stronalsite (Al<sub>4</sub>SrNa<sub>2</sub>Si<sub>4</sub>O<sub>16</sub>)
functional: r²SCAN
electron band mass: 0.49 m_e